compound  space group  functional  density [g/cm³]  energy above competing phases [meV/atom]  cohesive energy [eV/atom]
K2HgTe  Fm-3m  r2SCAN+rVV10  4.90  1  2.17
Ba5TaMo4O9F21  P1  r²SCAN  5.09  14  5.37